Simulation summary

Q: What does LAK ΔSCF on r²SCAN geometries give for a Zn atom (neighbours O at 1.94, 1.96, 2.00 and 2.03 Å; nearest metal Zn at 2.74 Å) in amorphous oxide of In and Zn in the atomic ratio 2:1 (undefected host, quenched structure no. 8) (remark: not checked against measurements; a learned potential made the glass)?
A: The Zn 2p core-level binding energy shift relative to the Zn average in the defect-free film is -0.49 eV.

Task: estimate the LAK ΔSCF on r²SCAN geometries result for a Zn atom (neighbours O at 1.89, 1.90 and 1.91 Å; nearest metal Ga at 3.16 Å; 2.19 Å from the defect) at an O vacancy (charge +2; the missing O was bonded to 2 In and 2 Zn; nearest metals Zn at 2.2 Å, Zn at 2.2 Å, Ga at 2.7 Å, In at 2.8 Å and In at 2.9 Å) in amorphous In-Ga-Zn oxide (In:Ga:Zn = 1:1:4) (remark: not checked against measurements; a learned potential made the glass; without the cell's charged background, about 0.2 eV higher per unit of positive charge).
Answer: Zn 2p core-level binding energy shift relative to the Zn average in the defect-free film 0.67 eV

Task: estimate the HSE06 ΔSCF on r²SCAN geometries result for a Zn atom (neighbours O at 1.87, 1.94, 2.05 and 2.14 Å; nearest metal Zn at 2.78 Å; 2.74 Å from the defect) at an O vacancy (charge +2; the missing O was bonded to 2 In and 2 Zn; nearest metals In at 2.3 Å, In at 2.5 Å, Zn at 2.5 Å, Zn at 2.7 Å and Zn at 2.8 Å) in amorphous InGaZnO_x (In/Ga/Zn molar ratio 5/1/3) (remark: not checked against measurements; a learned potential made the glass; includes a lasting rearrangement of the glass; without the cell's charged background, about 0.2 eV higher per unit of positive charge).
Answer: Zn 2p core-level binding energy shift relative to the Zn average in the defect-free film 0.51 eV

Q: What does r²SCAN ΔSCF give for a Zn atom (neighbours O at 1.96, 2.00, 2.06 and 2.22 Å; H at 1.74 Å; nearest metal In at 2.86 Å; 1.74 Å from the defect) at an O vacancy with one H 2.4 Å away (charge -1; as H on metal; the missing O was bonded to 2 Ga and 1 Zn; the metals nearest to the vacant site are Zn at 1.4 Å, Ga at 1.4 Å, Ga at 2.0 Å, Zn at 3.4 Å and Zn at 3.7 Å) in amorphous InGaZnO4 (cooled at 3 K/ps) (remark: not checked against measurements; a learned potential made the glass; it may ionize in a larger cell; metals trap two of the electrons, and in HSE06 such forms are almost never as stable as charge +1; without the cell's charged background, about 0.2 eV higher per unit of positive charge)?
A: The Zn 2p core-level binding energy shift relative to the Zn average in the defect-free film is -0.43 eV.

Task: estimate the LAK ΔSCF on r²SCAN geometries result for a Zn atom (neighbours O at 1.91, 1.95, 1.97 and 2.12 Å; nearest metal Zn at 2.82 Å) in amorphous In-Ga-Zn oxide (In:Ga:Zn = 1:3:2) (defect-free, quenched sample 6) (remark: not checked against measurements; a learned potential made the glass).
Answer: Zn 2p core-level binding energy shift relative to the Zn average in the defect-free film 0.20 eV

Task: estimate the r²SCAN ΔSCF result for the metal atom (of those within 4 Å) whose 1s level changes most at interstitial H (charge +1) in amorphous InGaZnO_x (In/Ga/Zn molar ratio 5/1/6) (remark: not checked against measurements; a learned potential made the glass; without the cell's charged background, about 0.2 eV higher per unit of positive charge; some sites aren't minima in HSE06; some sites include a lasting rearrangement of the glass).
Answer: avg. ΔBE(Zn 2p) (17 Zn sites, vs. mean Zn BE of the defect-free film) 0.13 eV, lowest shift in Zn 2p core-electron binding energy (ΔCEBE) among 17 zinc sites, measured from the zinc mean in the defect-free film -0.54 eV and XPS binding-energy shift of Zn 2p from the zinc average in the defect-free film (highest value among 17 sites where the probed atom is Zn) 0.60 eV

Task: estimate the LAK ΔSCF on r²SCAN geometries result for a Zn atom (with a share of the trapped electrons; neighbours O at 1.94 and 2.06 Å; nearest metal Zn at 2.43 Å; 2.04 Å from the defect) at interstitial H (charge -1; as a hydroxyl; nearest metals Zn at 2.0 Å, Zn at 2.3 Å, Zn at 2.5 Å, Zn at 2.5 Å and Zn at 2.8 Å) in amorphous In-Zn oxide (In:Zn = 1:5) (remark: not checked against measurements; a learned potential made the glass; it may ionize in a larger cell; metals trap two of the electrons, and in HSE06 such forms are almost never as stable as charge +1; without the cell's charged background, about 0.2 eV higher per unit of positive charge).
Answer: Zn 2p core-level binding energy shift relative to the Zn average in the defect-free film 0.44 eV

Task: estimate the HSE06 ΔSCF on r²SCAN geometries result for the nearest metal to an H on metal at interstitial H (charge -1) in amorphous InGaZnO_x (In/Ga/Zn molar ratio 1/2/1) (remark: not checked against measurements; a learned potential made the glass; without the cell's charged background, about 0.2 eV higher per unit of positive charge; most sites include a lasting rearrangement of the glass; most sites probably have a lower form).
Answer: lowest shift in Zn 2p core-electron binding energy (ΔCEBE) among 12 zinc sites, measured from the zinc mean in the defect-free film -0.52 eV, XPS binding-energy shift of Zn 2p from the zinc average in the defect-free film (highest value among 12 sites where the probed atom is Zn) 0.44 eV, Zn 2p core-level binding energy shift relative to the Zn average in the defect-free film, averaged over the 9 sites bonded to 3 O and 1 H -0.03 eV and Zn 2p core-level binding energy shift relative to the Zn average in the defect-free film, averaged over the 3 sites bonded to 4 O and 1 H -0.15 eV

Q: What does HSE06 ΔSCF on r²SCAN geometries give for a Zn atom (with a share of the trapped electrons; neighbours O at 1.92, 1.99 and 2.00 Å; nearest metal Zn at 2.55 Å; 1.64 Å from the defect) at an O vacancy (charge 0; the missing O was bonded to 1 Ga and 3 Zn; nearest metals Zn at 1.6 Å, Zn at 1.6 Å, Zn at 1.9 Å, Ga at 2.2 Å and Ga at 3.2 Å) in amorphous oxide of Ga and Zn in the atomic ratio 1:1 (remark: not checked against measurements; a learned potential made the glass)?
A: The Zn 2p core-level binding energy shift relative to the Zn average in the defect-free film is 0.03 eV.

Q: What does HSE06 ΔSCF on r²SCAN geometries give for a Zn atom (with a share of the trapped electrons; neighbours O at 2.08 and 2.21 Å; H at 1.69 Å; nearest metal Ga at 2.52 Å; 1.36 Å from the defect) at an O vacancy holding one H (charge -1; as H on metal; the missing O was bonded to 1 Ga and 2 Zn; nearest metals Zn at 1.4 Å, Ga at 1.6 Å, Zn at 2.3 Å, Zn at 3.2 Å and Zn at 3.3 Å) in amorphous Ga-Zn oxide (Ga:Zn = 1:2) (remark: not checked against measurements; a learned potential made the glass; metals trap two of the electrons, and in HSE06 such forms are almost never as stable as charge +1; without the cell's charged background, about 0.2 eV higher per unit of positive charge)?
A: The Zn 2p core-level binding energy shift relative to the Zn average in the defect-free film is 0.20 eV.

Q: What does r²SCAN ΔSCF give for a Zn atom (neighbours O at 1.92, 1.96, 2.00 and 2.08 Å; nearest metal Zn at 2.99 Å) in amorphous oxide of Ga and Zn in the atomic ratio 1:5 (undefected host, quenched structure no. 6) (remark: not checked against measurements; a learned potential made the glass)?
A: The Zn 2p core-level binding energy shift relative to the Zn average in the defect-free film is -0.16 eV.

Q: What does r²SCAN ΔSCF give for a Zn atom (neighbours O at 1.89, 1.96, 1.99 and 2.00 Å; nearest metal Zn at 2.92 Å; 2.22 Å from the defect) at an O vacancy (charge +2; the missing O was bonded to 2 In and 2 Zn; nearest metals Zn at 2.2 Å, In at 2.5 Å, In at 2.6 Å, Zn at 2.7 Å and Zn at 3.1 Å) in amorphous oxide of In and Zn in the atomic ratio 1:2 (remark: not checked against measurements; a learned potential made the glass; without the cell's charged background, about 0.2 eV higher per unit of positive charge)?
A: The Zn 2p core-level binding energy shift relative to the Zn average in the defect-free film is 0.09 eV.

Q: What does LAK ΔSCF on r²SCAN geometries give for a Zn atom (neighbours O at 1.85, 1.86, 2.13 and 2.15 Å; nearest metal Zn at 2.77 Å; 2.11 Å from the defect) at an O vacancy (charge +2; the missing O was bonded to 1 In and 2 Zn; nearest metals Zn at 2.0 Å, Zn at 2.1 Å, In at 2.2 Å, Zn at 3.4 Å and Zn at 3.6 Å) in amorphous In-Zn oxide (In:Zn = 1:1) (remark: not checked against measurements; a learned potential made the glass; without the cell's charged background, about 0.2 eV higher per unit of positive charge)?
A: The Zn 2p core-level binding energy shift relative to the Zn average in the defect-free film is 0.25 eV.

Task: estimate the HSE06 ΔSCF on r²SCAN geometries result for a Zn atom (neighbours O at 1.92, 2.09 and 2.13 Å; H at 1.54 Å; nearest metal Zn at 3.04 Å; 1.54 Å from the defect) at an O vacancy with one H 3.6 Å away (charge -1; as H on metal; the missing O was bonded to 1 In, 2 Ga and 1 Zn; the metals nearest to the vacant site are Ga at 1.3 Å, In at 1.7 Å, Zn at 2.7 Å, Ga at 3.1 Å and Zn at 3.3 Å) in amorphous InGaZnO_x (In/Ga/Zn molar ratio 2/1/3) (remark: not checked against measurements; a learned potential made the glass; metals trap two of the electrons, and in HSE06 such forms are almost never as stable as charge +1; without the cell's charged background, about 0.2 eV higher per unit of positive charge).
Answer: Zn 2p core-level binding energy shift relative to the Zn average in the defect-free film -0.14 eV

Q: What does r²SCAN ΔSCF give for a Zn atom (neighbours O at 1.91, 2.01 and 2.05 Å; H at 1.67 Å; nearest metal Zn at 2.66 Å; 1.67 Å from the defect) at an O vacancy with one H 4.0 Å away (charge -1; as H on metal; the missing O was bonded to 2 In and 2 Zn; the metals nearest to the vacant site are In at 1.3 Å, In at 1.7 Å, In at 2.8 Å, Zn at 3.8 Å and Ga at 3.8 Å) in amorphous In-Ga-Zn oxide (In:Ga:Zn = 3:1:2) (remark: not checked against measurements; a learned potential made the glass; metals trap two of the electrons, and in HSE06 such forms are almost never as stable as charge +1; without the cell's charged background, about 0.2 eV higher per unit of positive charge)?
A: The Zn 2p core-level binding energy shift relative to the Zn average in the defect-free film is 0.14 eV.